DFT results

Within HSE06+BSE, orthorhombic CaMg2CdO4 (space group No. 65) is found to have an index of refraction at 589 nm (excitons included) of 2.029. Within HSE06+BSE, zinc-blende BeSe (space group F-43m) (-1.5% biaxial strain in the (001) plane) is found to have an index of refraction at 589 nm (excitons included) of 2.645. tetragonal AlBN2 (space group No. 115) (at 10 GPa) was studied in HSE06+BSE, where its index of refraction at 589 nm (excitons included) equals 2.240. Within HSE06+BSE, trigonal Na2CaO2 (space group No. 164) is found to have an index of refraction at 589 nm (excitons included) of 1.989. Within HSE06+BSE, orthorhombic Si3GeO8 (space group No. 47) is found to have an index of refraction at 589 nm (excitons included) of 1.826. monoclinic BaHBrCl (space group No. 6) (+1% biaxial strain in the (001) plane) was studied in HSE06+BSE, where its index of refraction at 589 nm (excitons included) equals 1.937. Within HSE06+BSE, cubic perovskite strontium metasilicate (-2.4% uniaxial strain along [110], other dimensions held) is found to have an index of refraction at 589 nm (excitons included) of 1.973. Measurements on unstrained SrSiO3 (amorphous) find a refractive index of 1.633 (at 589 nm). Within HSE06+BSE, Rb2CaCl2I2 (space group I4/mmm) is found to have an index of refraction at 589 nm (excitons included) of 1.914.